DFT results

formula & symmetry & system & theory & bulk elastic modulus [GPa] & measured \\
\hline
Ge1 Si9 & R3m & - & PET-OMAD-S (machine-learned potential) & 86 & - \\
LuTbFe4 & F-43m & - & PET-OMat-S (machine-learned potential) & 74 & - \\
Ag1 Al8 Cu4 Ir3 & Cm & - & PET-OMAD-S (machine-learned potential) & 137 & - \\
Ge1 Li3 & Fm-3m & - & DFT (PBEsol) & 34 & - \\
In6AlAs7 & Cm & - & MACE-MPA-0 (machine-learned potential) & 55 & - \\
As1 Ca2 Cl1 & P3m1 & - & DFT-LDA & 40 & - \\
Mn1 O3 Sb1 & P63/mmc & - & SevenNet-l3i5 (machine-learned potential) & 136 & - \\
Ga1 O6 Sc1 Zn3 & R3m & - & SevenNet-l3i5+D3(BJ) (machine-learned potential) & 151 & - \\
Cd1 Hg1 Te2 & P3m1 & - & r2SCAN meta-GGA & 40 & - \\
Nb5 P6 Ta1 & Pmm2 & - & PET-OMAD-S (machine-learned potential) & 178 & - \\
AlFe2Si & Fm-3m & - & DFT (PBEsol) & 236 & - \\
Al5N4As & I-4 & - & DFT (PBEsol) & 160 & - \\
LaAu & Pm-3m & - & DFT (PBEsol) & 76 & - \\
In2 N5 Sc3 & R-3m & - & PET-MAD-S 1.6 (machine-learned potential) & 194 & - \\
Hg1 Se2 & Pa-3 & - & PET-MAD-S 1.6 (machine-learned potential) & 47 & - \\
Fe1 Mn1 Pd1 Pt1 & Cmmm & - & MACE-MPA-0 (machine-learned potential) & 157 & - \\
face-centered cubic thorium & - & relaxed from fcc & r2SCAN meta-GGA & 51 & bulk modulus 54 GPa (isothermal, piston-cylinder compression) \\
Li2 O6 Sb1 Ta1 & R3 & - & MACE-MPA-0+D3(BJ) (machine-learned potential) & 82 & - \\
Al2 Cu1 Se4 & Fd-3m & - & DFT (PBEsol) & 78 & - \\
Ga1 N2 Y1 & R-3m & - & DFT (PBEsol) & 186 & - \\
Fe1 Rb1 Te2 & C2/c & - & PET-OMat-S (machine-learned potential) & 12 & - \\
As2 Ga3 Sb1 & P3m1 & fixed In3As2Sb cell & DFT (PBEsol) & 19 & - \\
Al1 Cu2 Ni1 & P2/m & - & PET-OMat-S (machine-learned potential) & 149 & - \\
silicon-I & - & - & PET-OMat-S (machine-learned potential) & 86 & bulk modulus 99 GPa (experimental reference value) \\
zinc-blende GaSb & F-43m & - & vdW-DF2 & 30 & bulk modulus 56.4 GPa (single crystal, 298 K, from single-crystal elastic constants) \\
O6 Sn1 Sr2 Ti1 & P4/mmm & - & DFT (PBE) & 155 & - \\
ZnSnCTe & I212121 & - & PET-OMat-S (machine-learned potential) & 64 & - \\
B2 CoAl & Pm-3m & - & SevenNet-0 (machine-learned potential) & 193 & bulk modulus 162 GPa (CsCl type) \\
InGaNAs & I212121 & - & SevenNet-0 (machine-learned potential) & 62 & - \\
titanium monosilicide (TiSi) & Cmmm & - & DFT (PBEsol) & 144 & - \\
F2 N2 Sr2 Ti1 & I4/mmm & - & SevenNet-0 (machine-learned potential) & 87 & - \\
Ge9Si & R3m & - & DFT (PBE) & 60 & - \\